Calculated properties

MnRhP (P-62m) by r2SCAN meta-GGA (remark: metallic, and in good metals electrons carry most of the heat) → Pugh's ductility index (B/G) 2.20, compressional wave velocity 5.93 km s⁻¹, transverse elastic wave velocity v_t 3.16 km s⁻¹, mean sound velocity v_m 3.53 km s⁻¹, Debye temp. 441 K, minimum lattice thermal conductivity 1.2 W/(m·K)